DFT results

Task: estimate the WC result for a sheet of HfSnSe4.
Answer: work function 5.81 eV

Task: estimate the PBEsol result for a sheet of ReSSe.
Answer: work function 4.25 eV

Task: estimate the PBEsol result for a sheet of ordered NbS1.5Se0.5 (same cell size and shape as Mo2S3Se) (remark: doubtful).
Answer: work function 5.85 eV

Q: What does PBEsol give for a sheet of PdTa2S4Se2 (+0.5% equibiaxial in-plane strain)?
A: The work function is 5.68 eV.

Task: estimate the r2SCAN result for a sheet of MoReS3Se (remark: doubtful).
Answer: work function 4.19 eV

Q: What does PBEsol give for a sheet of TaTeSe (uniaxially strained in-plane by +1.6%, normal to a shortest lattice vector)?
A: The work function is 5.01 eV.

Task: estimate the LDA result for a sheet of ZrSnSe4 (same cell size and shape as TiSnSe4).
Answer: work function 5.71 eV

Q: What does PBE give for a sheet of WSe2 (uniaxially strained in-plane by +6%, normal to a shortest lattice vector)?
A: The work function is 4.92 eV.

Task: estimate the PBEsol result for a sheet of ordered Zr0.5Ti0.5Se2 (+2% equibiaxial in-plane strain) (remark: doubtful: the k-mesh, or the interpolation on it, may be too coarse).
Answer: work function 5.33 eV

Q: What does PBE+SOC give for a sheet of ordered ZrSnS0.5Se3.5?
A: The work function is 5.78 eV.

Q: What does LDA give for a sheet of ZrSeTe (-1% equibiaxial in-plane strain)?
A: The work function is 5.14 eV.

Task: estimate the LDA result for a sheet of Zr3SSe2Te3 (remark: doubtful).
Answer: work function 5.32 eV